DFT results

With HSE06 with independent particles, at long wavelengths, we obtain for ordered Hg0.25Cd0.75Te [P-43m] (wavelength: 830) an independent-particle refractive index n(λ → ∞) from the HSE06 band structure of 2.73 and a static-limit birefringence Δn(0) at the HSE06 independent-particle level of 0.000. With HSE06 with independent particles, at long wavelengths, we obtain for tetragonal niobyl phosphate (wavelength: 589) an independent-particle refractive index n(λ → ∞) from the HSE06 band structure of 1.89 and a static-limit birefringence Δn(0) at the HSE06 independent-particle level of 0.103.